amorphous phase of Sc2O3, reaction Sc-O + H2O → Sc-OH + H-O of one molecule with one Sc-O bond, for one 2.14 Å Sc–O linkage taken as typical, its attacked Sc having 6 bonds to O and its outgoing O bridging 4 Sc at 97°, 98° and 118° to the linkage by transition-state theory on r2SCAN+rVV10 (remark: not checked against measurements; a learned potential made the glass; other bonds change too; rough, as the saddle's unstable mode wasn't resolved; the attacked bond doesn't fully break; no tunnelling or back reaction) => log10 of the pre-exponential factor in s⁻¹ at 25 °C, including the zero-point contribution 13.8, log10 of the pre-exponential factor in s⁻¹ at 400 °C, including the zero-point contribution 13.5, log10 of the pre-exponential factor in s⁻¹ at 900 °C, including the zero-point contribution 13.4
amorphous SiCN:H dielectric whose H atomic fraction is 39% (represented by Si36N22C28H54), reaction Si-N + H2S → Si-SH + H-N of one molecule with one Si-N bond, at one reaction site screened for a low transition-state energy, with a 1.77 Å bond, first shell of attacked Si: 2 N and 2 C, of leaving N: 1 H and 2 Si at 116° and 118° from that bond by transition-state theory on r2SCAN+rVV10 (remark: not checked against measurements; the glass is a bond-switching model; the highest of 2 saddles; the attacked bond doesn't fully break; a higher saddle may lie on the way; no tunnelling or back reaction) => log10 of the pre-exponential factor in s⁻¹ at 900 °C, including the zero-point contribution 11.4
amorphous phase of Al2SiO5, reaction Si-O + H2O → Si-OH + H-O of one molecule with one Si-O bond, attack at Si 4-fold coordinated by O, leaving O linked to 1 Si and 1 Al with a 113° bond angle, one 1.61 Å bond chosen for low product energy by transition-state theory on r2SCAN+rVV10 (remark: not checked against measurements; a learned potential made the glass; other bonds change too; the highest of 2 saddles; includes the molecule's move from another atom, where it may react more easily; a higher saddle may lie on the way; no tunnelling or back reaction) => log10 of the pre-exponential factor in s⁻¹ at 25 °C, including the zero-point contribution 14.8, log10 of the pre-exponential factor in s⁻¹ at 400 °C, including the zero-point contribution 13.9, log10 of the pre-exponential factor in s⁻¹ at 900 °C, including the zero-point contribution 13.7
FSG (SiOF) with 7 at.% F (modeled as Si36F8O68), reaction Si-O + HF → Si-F + H-O of one molecule with one Si-O bond, attack on Si bonded to 4 O, cleaving one 1.63 Å bond to O that bridges 2 Si at 123°, site chosen for low product energy by transition-state theory on r2SCAN+rVV10 (remark: not checked against measurements; the glass is a bond-switching model; no tunnelling or back reaction) => log10 of the pre-exponential factor in s⁻¹ at 25 °C, including the zero-point contribution 13.5, log10 rate coefficient (s⁻¹, molecule already at the bond, 400 °C) 3.9, log10 of the reaction rate per bond in s⁻¹ at 400 °C, in equilibrium with the gas at 1 bar 0.1, log10 of the pre-exponential factor in s⁻¹ at 400 °C, including the zero-point contribution 12.7, log10 rate coefficient (s⁻¹, molecule already at the bond, 900 °C) 7.4, log10 of the reaction rate per bond in s⁻¹ at 900 °C, in equilibrium with the gas at 1 bar 2.5
a-SiC:H with 42 at.% H (modeled as Si40C44H60), reaction Si-CH3 + HCl → Si-Cl + CH4 of one molecule with one Si-CH3 bond, one representative site: d(Si–C) = 1.89 Å, attacked Si neighbors 4 C, leaving C neighbors 3 H + 1 Si, ∠Si–C–X = 111°, 111°, 112° from this bond by transition-state theory on r2SCAN+rVV10 (remark: not checked against measurements; the glass is a bond-switching model; no tunnelling or back reaction) => log10 of the pre-exponential factor in s⁻¹ at 900 °C, including the zero-point contribution 12.7
hydrogenated amorphous silicon nitride (SiN:H) with 20% H (modelled as Si44N62H26), reaction Si-H + HF → Si-F + H2 of one molecule with one Si-H bond, at one 1.49 Å bond picked as typical, with the attacked Si bonded to 1 H and 3 N, and the leaving H to 1 Si by transition-state theory on r2SCAN+rVV10 (remark: not checked against measurements; the glass is a bond-switching model; no tunnelling or back reaction) => log10 of the pre-exponential factor in s⁻¹ at 900 °C, including the zero-point contribution 13.1
organosilicate glass (SiCOH) with two methyl groups to three Si (modelled as Si27C18O45H54), reaction Si-O + H2 → Si-H + H-O of one molecule with one Si-O bond, at one 1.64 Å bond picked as typical, with the attacked Si bonded to 3 O and 1 C, and the leaving O to 2 Si at an angle of 138° to the bond by transition-state theory on r2SCAN+rVV10 (remark: not checked against measurements; the glass is a bond-switching model; no tunnelling or back reaction) => log10 of the pre-exponential factor in s⁻¹ at 25 °C, including the zero-point contribution 10.3, log10 rate coefficient (s⁻¹, molecule already at the bond, 400 °C) -10.6, log10 of the reaction rate per bond in s⁻¹ at 400 °C, in equilibrium with the gas at 1 bar -14.4, log10 of the pre-exponential factor in s⁻¹ at 400 °C, including the zero-point contribution 10.4, log10 rate coefficient (s⁻¹, molecule already at the bond, 900 °C) -1.8, log10 of the reaction rate per bond in s⁻¹ at 900 °C, in equilibrium with the gas at 1 bar -5.4
organosilicate glass (SiCOH) with one methyl group to three Si (modelled as Si30C10O55H30), reaction Si-O + H2 → Si-H + H-O of one molecule with one Si-O bond, at one 1.62 Å bond picked for a low transition state, with the attacked Si bonded to 4 O, and the leaving O to 2 Si at an angle of 122° to the bond by transition-state theory on r2SCAN+rVV10 (remark: not checked against measurements; the glass is a bond-switching model; no tunnelling or back reaction) => log10 of the pre-exponential factor in s⁻¹ at 25 °C, including the zero-point contribution 8.9, log10 rate coefficient (s⁻¹, molecule already at the bond, 400 °C) -7.7, log10 of the reaction rate per bond in s⁻¹ at 400 °C, in equilibrium with the gas at 1 bar -9.5, log10 of the pre-exponential factor in s⁻¹ at 400 °C, including the zero-point contribution 8.8, log10 rate coefficient (s⁻¹, molecule already at the bond, 900 °C) -0.8, log10 of the reaction rate per bond in s⁻¹ at 900 °C, in equilibrium with the gas at 1 bar -2.6
amorphous phase of SiO2, reaction Si-O + H2O → Si-OH + H-O of one molecule with one Si-O bond, one scissile bond of 1.61 Å selected for a low-lying transition state, with 4 O around the target Si and 2 Si around the leaving O, whose other bond is at 132° to it by transition-state theory on r2SCAN+rVV10 (remark: not checked against measurements; a learned potential made the glass; a higher saddle may lie on the way; no tunnelling or back reaction) => log10 of the pre-exponential factor in s⁻¹ at 25 °C, including the zero-point contribution 12.2, log10 rate coefficient (s⁻¹, molecule already at the bond, 400 °C) 5.3, log10 of the reaction rate per bond in s⁻¹ at 400 °C, in equilibrium with the gas at 1 bar 2.0, log10 of the pre-exponential factor in s⁻¹ at 400 °C, including the zero-point contribution 11.3, log10 rate coefficient (s⁻¹, molecule already at the bond, 900 °C) 7.5, log10 of the reaction rate per bond in s⁻¹ at 900 °C, in equilibrium with the gas at 1 bar 3.3
methyl-terminated OSG (SiCOH) with Me/Si = 1.0 (Si22C22O33H66 cell), reaction Si-O + H2O → Si-OH + H-O of one molecule with one Si-O bond, a single typical 1.63 Å bond between the attacked Si (bound to 3 O, 1 C) and the leaving O (bound to 2 Si, bond angle 130°) by transition-state theory on r2SCAN+rVV10 (remark: not checked against measurements; the glass is a bond-switching model; no tunnelling or back reaction) => log10 of the pre-exponential factor in s⁻¹ at 25 °C, including the zero-point contribution 13.0, log10 rate coefficient (s⁻¹, molecule already at the bond, 400 °C) -0.3, log10 of the reaction rate per bond in s⁻¹ at 400 °C, in equilibrium with the gas at 1 bar -4.0, log10 of the pre-exponential factor in s⁻¹ at 400 °C, including the zero-point contribution 12.0, log10 rate coefficient (s⁻¹, molecule already at the bond, 900 °C) 4.6, log10 of the reaction rate per bond in s⁻¹ at 900 °C, in equilibrium with the gas at 1 bar -0.1
amorphous phase of Hf2Si2O5N2, reaction Hf-O + H2O → Hf-OH + H-O of one molecule with one Hf-O bond, one 2.02 Å bond picked for low TS energy and forming Hf–O–Hf angles of 122° and 133°, with 3 O and 2 N on the attacked Hf and 3 Hf on the leaving O by transition-state theory on r2SCAN+rVV10 (remark: not checked against measurements; a learned potential made the glass; other bonds change too; the attacked bond doesn't fully break; no tunnelling or back reaction) => log10 of the pre-exponential factor in s⁻¹ at 25 °C, including the zero-point contribution 14.5, log10 of the pre-exponential factor in s⁻¹ at 400 °C, including the zero-point contribution 13.7, log10 of the pre-exponential factor in s⁻¹ at 900 °C, including the zero-point contribution 13.6
amorphous phase of Si4O5N2, reaction Si-O + HF → Si-F + H-O of one molecule with one Si-O bond, site selected for a low-energy activated complex, Si–O distance 1.64 Å, first shell of 3 O and 1 N for the attacked Si and 2 Si for the leaving O, Si–O–Si = 125° by transition-state theory on r2SCAN+rVV10 (remark: not checked against measurements; a learned potential made the glass; the attacked bond doesn't fully break; no tunnelling or back reaction) => log10 of the pre-exponential factor in s⁻¹ at 25 °C, including the zero-point contribution 14.3, log10 rate coefficient (s⁻¹, molecule already at the bond, 400 °C) 9.4, log10 of the reaction rate per bond in s⁻¹ at 400 °C, in equilibrium with the gas at 1 bar 4.0, log10 of the pre-exponential factor in s⁻¹ at 400 °C, including the zero-point contribution 13.6, log10 rate coefficient (s⁻¹, molecule already at the bond, 900 °C) 11.0, log10 of the reaction rate per bond in s⁻¹ at 900 °C, in equilibrium with the gas at 1 bar 4.7